{"formula": "trigonal lutetium actinium chloride LuAcCl₆", "sg": "P312", "xc": "r2SCAN+rVV10", "formation energy per atom [eV/atom]": -2.67}